compound & system & theory & remark & result \\
\hline
diamond cubic Si & As-As pair (As_Si–As_Si), in its lowest form at each charge & DFT-HSE06 & - & ΔE_f (q = 0) at a hydrostatic volume change ΔV/V_0 = -1.5% 49 meV; ΔE_f (q = 0) at a hydrostatic volume change ΔV/V_0 = +1.5% -52 meV; change in defect formation energy at -2% biaxial strain in the (001) plane, most favorable orientation, charge state 0 57 meV; change in defect formation energy at +2% biaxial strain in the (001) plane, most favorable orientation, charge state 0 -111 meV; E_form(ε = -1%) − E_form(ε = 0), uniaxial σ ∥ [110], q = 0, lowest-energy orientation -14 meV; E_form(ε = +1%) − E_form(ε = 0), uniaxial σ ∥ [110], q = 0, lowest-energy orientation -55 meV \\
4H-SiC & P-B pair (P_C–B_C), in its lowest form at each charge & DFT-HSE06 & not checked against measurements & formation enthalpy change ΔH_f of the defect (q = +1, E_F = E_VBM) at -1.5% hydrostatic volumetric strain 347 meV; formation enthalpy change ΔH_f of the defect (q = +1, E_F = E_VBM) at +1.5% hydrostatic volumetric strain -340 meV; change in defect formation energy at -2% biaxial strain in the (001) plane for charge state +1, with the Fermi level at the VBM 810 meV; change in defect formation energy at +2% biaxial strain in the (001) plane for charge state +1, with the Fermi level at the VBM -628 meV; E_form(ε = -1%) − E_form(ε = 0), uniaxial σ ∥ [100], q = +1, E_F = E_V, lowest-energy orientation 131 meV; E_form(ε = +1%) − E_form(ε = 0), uniaxial σ ∥ [100], q = +1, E_F = E_V, lowest-energy orientation -152 meV \\